Simulation summary

[LDA] trigonal potassium lead thallium bromide (KPbTlBr6) (space group P312, trigonal): atomic volume = 34.4 A^3/atom